r²SCAN+rVV10 gives defect chalcopyrite CdGa₂Se₄ (I4̄, tetragonal) a mean Cd Bader volume of 21.4 Å^3, a mean Ga Bader volume of 14.6 Å^3 and a mean Se Bader volume of 32.0 Å^3. r²SCAN+rVV10 predicts that CdInPSe (R3m) has a mean Cd Bader volume of 21.9 Å^3, a mean In Bader volume of 21.8 Å^3, a mean P Bader volume of 30.3 Å^3 and a mean Se Bader volume of 33.3 Å^3. r2SCAN predicts that K₂Th(AsO₄)₂ (P2₁/c, monoclinic) has a mean K Bader volume of 19.3 Å^3, a mean Th Bader volume of 17.3 Å^3, a mean As Bader volume of 7.7 Å^3 and a mean O Bader volume of 15.8 Å^3. r2SCAN predicts that HfRh₃Zn₂ (P3̄m1, trigonal) has a mean Hf Bader volume of 11.9 Å^3, a mean Rh Bader volume of 17.5 Å^3 and a mean Zn Bader volume of 11.3 Å^3.